Simulation summary

1. NaLiCd2Al2F12 (space group P312): r²SCAN+rVV10 magnetization M 0.00 μB/atom
2. Ti3W4C7 (space group R3): r²SCAN magnetization M 0.00 μB/atom
3. Cs2LiAlAs2 (space group Cmce): r²SCAN+rVV10 magnetization M 0.00 μB/atom
4. NaYOs3Si3 (space group P4/nmm): r²SCAN magnetization M 0.00 μB/atom
5. NiAuZn (space group P4mm): vdW-DF-cx magnetization M 0.00 μB/atom
6. NdCuO3 (space group Pnma): r²SCAN+U (remark: 4f moments left out) magnetization M 0.00 μB/atom
7. lanthanum(III) selenide (space group I-42d): r²SCAN+rVV10 magnetization M 0.00 μB/atom
8. LiTi4Ta14Re16Bi4 (space group P4/mmm): r²SCAN magnetization M 0.00 μB/atom
9. Sr2Bi2O5 (space group Pnma): r²SCAN+rVV10 magnetization M 0.00 μB/atom
10. BiCuS (space group Pnma): r²SCAN magnetization M 0.00 μB/atom
11. BaZn15S16 (space group P63mc): r²SCANh magnetization M 0.00 μB/atom
12. Ta3MoS8 (space group Pma2): r²SCAN+rVV10 (remark: the magnetic order is undecided) magnetization M 0.02 μB/atom
13. ThCr2Si2-type GdIr2Si2: r²SCAN magnetization M 0.00 μB/atom
14. SrZnO2 (space group P4/mmm): r²SCAN magnetization M 0.00 μB/atom
15. Y3Ta7O22 (space group P-31c): HSE magnetization M 0.00 μB/atom
16. CsGaPo2 (space group C2/c): r²SCAN magnetization M 0.00 μB/atom